{"formula": "Ir₂ZnGe", "sg": "Fm-3m", "xc": "SOGGA", "Debye temperature derived from elastic moduli [K]": 259.4}
{"formula": "InGa₆P₅As₂", "sg": "R3m", "xc": "DFT (PBEsol)", "Debye temperature derived from elastic moduli [K]": 372.9, "direction-averaged hole mass mh (harmonic mean) [mₑ]": 0.216}
{"formula": "Sr4TeSe3", "sg": "P4/mmm", "xc": "SevenNet-l3i5 (machine-learned potential)", "lowest optical phonon frequency at Γ (imaginary shown as negative) [cm⁻¹]": 34.75}
{"formula": "SrSiAsP", "sg": "I2₁2₁2₁", "xc": "hybrid DFT (HSE06)", "direction-averaged hole mass mh (harmonic mean) [mₑ]": 0.343, "energy of mixing ΔE_mix (reference states: SrSiAs₂ and SrSiP₂, both in space group I-42d) [meV/atom]": 6.290}
{"formula": "Ag₂CdGeSe₄", "sg": "I-4", "xc": "PET-MAD-S 1.6 (machine-learned potential)", "elastic stiffness constant C44 [GPa]": 16.68, "Poisson's ratio (Voigt–Reuss–Hill average)": 0.381, "isotropic aggregate VP [km s⁻¹]": 3.403, "vt (polycrystal) [km s⁻¹]": 1.491, "Debye temperature derived from elastic moduli [K]": 168.3}
{"formula": "Sr₄CdCuP₂As₂", "sg": "Pm", "xc": "DFT-LDA", "V/N [Å^3/atom]": 26.1}
{"formula": "Ca₂N₂S", "sg": "C2/c", "xc": "hybrid DFT (HSE06)", "V/N [Å^3/atom]": 18.1}
{"formula": "Mo2Zn2C", "sg": "P63/mmc", "xc": "BEEF-vdW", "density of states N(E) averaged over approximately EF ± 0.2 eV [states/eV per atom]": 0.803}